crystal & symmetry & case & method & remark & core-level Be 1s binding-energy shift (relative to the perfect crystal) [eV] \\
\hline
wurtzite BeO & P63mc & interstitial H, charge -1, atom: Be with 1 H at 1.43 Å and 4 O at 1.68 to 1.85 Å, 1.4 Å from the defect & HSE06 ΔSCF on r2SCAN geometries & such values missed their lab check, which had only other elements & -0.84 \\